DFT results

crystal; system; functional; remark; result
Cl-covered Si(001)-2×1, strained by −1.5% in its plane; reaction SiCl2(g) + Cl* → SiCl3* (insertion in a surface bond) at a surface Si atom, 2.29 nm² cell; r2SCAN+rVV10; -; "ZPE shift of the forward reaction barrier, from the adsorbed state 0.00 eV; ΔZPE of the transition state relative to the separated reactants 0.02 eV; zero-point vibrational energy (ZPVE) correction to the adsorption energy of the reactant before it reacts 0.01 eV; ZPE correction to the reaction energy, separated reactants → product 0.07 eV"
amorphous SiO2 surface bearing 4.1 OH per square nanometer; "etch step (*O)Si(OH)3 + HF(g) → *OH + SiF(OH)3(g) (HF breaking the last Si-O back bond; once the site has reacted with 2 H2O), at the Si that starts bonded to O at 1.61, O at 1.61, O at 1.63 and O at 1.65 Å, whose 1.63 Å bond breaks, 1.45 nm² cell"; r2SCAN+rVV10; "one patch of a glass that a learned potential made; one site of one small amorphous model; the surface is metastable, as it has a lower form"; "zero-point energy term ΔZPE in the reaction barrier from the adsorbed state -0.04 eV; ZPE(TS) − ZPE(separated reactants) 0.04 eV; zero-point vibrational energy (ZPVE) correction to the pre-reaction adsorption energy 0.08 eV; ZPE(separated products) − ZPE(separated reactants) 0.01 eV"